First-principles data

With DFT (r2SCAN), we obtain for a Zn atom (bonded to 5 O; 3.95 Å from the defect) at an O vacancy holding one H (charge -1; as H on metal; the missing O was bonded to 1 In, 1 Ga and 2 Zn; nearest metals Ga at 1.7 Å, Zn at 2.0 Å, Zn at 2.4 Å, In at 3.1 Å and Ga at 3.2 Å) in a-InGaZnO₄ (remark: such values missed their lab check; a learned potential made the glass; it may ionize in a larger cell; metals trap two of the electrons, and in HSE06 such forms are almost never as stable as charge +1) a quadrupole coupling C_Q of ⁶⁷Zn of 15.7 MHz and a field-gradient asymmetry η of 0.57.